DFT results

* CaNiSn4 in Cmcm, no. 63: DFT (r2SCAN) average Bader volume of Ca 14.9 Å^3, average Bader volume of Ni 15.9 Å^3, average Bader volume of Sn 28.2 Å^3
* LaNi2GeSb in P4/nmm: DFT (r2SCAN) C11 194 GPa, C12 63.6 GPa, C13 83.6 GPa, C33 168 GPa, C66 43.7 GPa